Calculated properties

Compound, Symmetry, System, Functional, Remark, Result
Hf2SSe3, P3m1, "biaxially strained by -1.5% in the (0001) plane, cell otherwise fixed", PBE+D3(BJ), without LO-TO splitting, highest phonon wavenumber at q = 0 (without LO–TO splitting) 310 1/cm
CuGa, Pm-3m, -, GGA-PBEsol, -, DOS within ~0.2 eV of E_F 0.354 states/eV per atom; mean Fermi speed 10.51 10⁵ m/s
Ga2W, P63/mmc, -, MACE-MPA-0 (machine-learned potential), -, C44 83.65 GPa; ν_H 0.393
Ti5Ta3Si8, Pmm2, -, GGA-PBEsol, doubtful: it includes the strain energy of another functional's geometry, formation energy per atom -0.5 eV/atom
Li2NiCuO4, I-4m2, -, GGA-PBE, -, DOS within ~0.2 eV of E_F 0.320 states/eV per atom
NiTaSi4, R-3m, -, MACE-MPA-0 (machine-learned potential), -, bulk elastic modulus 142 GPa
Fe4As2O9, P21/c, -, PBE+U, -, volume 13 Å³/atom
Ga5InP5As, P3m1, +1% uniaxial deformation along [0001], HSE06@PBE, -, computed band gap 1.4 eV